Simulation summary

compound  space group  theory  result
In2ScY3  Cmmm, #65  r²SCAN  abs(C_Q) for In 83.6 MHz; highest ν_NQR(In) 13.2 MHz
C14H16N2OS  P2_1, #4  r²SCAN+rVV10  abs(C_Q) for S 25.3 MHz; highest ν_NQR(S) 13.0 MHz